Computed values

1. MnFe2Co3 [Cmmm]: LDA largest single-site spin moment (m_max) 2.885 μ_B
2. orthorhombic VTa2C3 [Immm, #71]: r2SCAN formation energy from the elements -0.66 eV/atom
3. FeTaO2Se2 [P2/m]: PBEsol unit-cell parameter a 5.633 Å, b-axis length 3.070 Å, cell parameter along the c axis 5.633 Å, mass per unit volume 7.548 g/cm³, average nearest-neighbor distance 2.166 Å, conventional-cell β 105.5 °
4. Fe2Co4InSi [R-3m], +3% biaxial strain in the (0001) plane: PBE total magnetic moment per atom 1.37 μB/atom
5. trigonal ordered Sn0.2Si0.8C [P3m1, #156]: HSE06@PBE theoretical direct gap E_g,dir 3.394 eV
6. Ge2SSe [R-3m]: revPBE elastic constant C33 103.0 GPa, elastic constant C44 60.66 GPa, ν_H 0.208, isotropic aggregate V_P 5.045 km/s, transverse sound velocity v_t of the polycrystalline aggregate 3.063 km/s, Debye temperature from elastic constants 356.5 K
7. trigonal NbAlC2 [P3m1, #156], same cell size and shape as AlVC2: SCAN electronic DOS in a window of about ±0.4 eV centered on the Fermi energy 0.159 states/eV per atom
8. rhombohedral AuSbTe2 [R3m, #160]: MACE-MPA-0 (machine-learned potential) volume per atom 29.0 Å³ per atom
9. rhombohedral CoLiCs2F6 [R-3m, #166], (0001) in-plane biaxial strain of +2%: PBEsol out-of-plane strain normal to (0001) -0.962 %
10. tetragonal ordered Cd0.5Zn0.5SnO2 [P4mm, #99]: r2SCAN direction-averaged hole mass m_h (harmonic mean) 0.582 mₑ
11. orthorhombic H2SeO4 [P212121, #19], +1% uniaxial deformation along [010]: r2SCAN+D3(BJ) E_strained − E_unstrained -0.026 meV per atom, uniaxial tensile stress (negative in compression) 0.437 GPa
12. indium(II) telluride, 2D slab: MACE-MPA-0 (machine-learned potential) average two-dimensional elastic modulus E_2D 16.40 N/m
13. rhombohedral butter of antimony [R-3, #148]: PBE+D3(BJ) mass per unit volume 2.946 g/cm³, average nearest-neighbor distance 2.458 Å, unit-cell parameter a 7.133 Å, cell parameter along the c axis 17.50 Å, average nearest-neighbor distance at the 2-coordinate Cl site 2.744 Å [expt.: SbCl3 (orthorhombic, Pnma): density 3.14 g/cm³ (298 K)]
14. trigonal Al3As2Sb [P3m1, #156]: PBEsol transverse sound velocity v_t of the polycrystalline aggregate 2.987 km/s, Debye temperature from elastic constants 338.8 K
15. orthorhombic ordered Hf0.5Zr0.25Ti0.25O2 [Pmm2, #25], +3% uniaxial deformation along [100]: PBE E_strained − E_unstrained 8.752 meV per atom, uniaxial tensile stress (negative in compression) 6.994 GPa
16. tetragonal TiZr2SiO8 [I-4, #82]: PBE mass per unit volume 5.086 g/cm³, average nearest-neighbor distance 1.833 Å, unit-cell parameter a 4.890 Å, cell parameter along the c axis 10.55 Å, average nearest-neighbor distance at the 4-coordinate Ti site 1.861 Å
17. K2TeO3 [P-3], -4.5% biaxial strain in the (0001) plane: HSE06@PBE theoretical direct gap E_g,dir 4.903 eV
18. PbSi5N8 [I-4]: GFN1-xTB (tight binding) frequency of the lowest Γ-point optical mode (negative values denote imaginary frequencies) 122.4 cm⁻¹
19. Cs2Mg2SbBi [P4mm]: PBE+D3(BJ) effective mass of electrons 0.23 mₑ
20. orthorhombic ZnHgMgTe3 [Imm2, #44], +2% uniaxial deformation along [010]: PBEsol theoretical bandgap energy 0.69 eV
21. CaYbMg4Bi4 [C2/m]: PBEsol effective mass of electrons 0.04 mₑ
22. SnSTe, 2D slab: LDA electronic DOS in a window of about ±0.2 eV centered on the Fermi energy 0.669 states/eV per atom
23. cubic perovskite WSrO3, same cell size and shape as BaWO3: PBEsol bulk modulus B 177 GPa
24. Au3Cu3Sn2 [R-3m]: PW91 electronic DOS in a window of about ±0.2 eV centered on the Fermi energy 0.262 states/eV per atom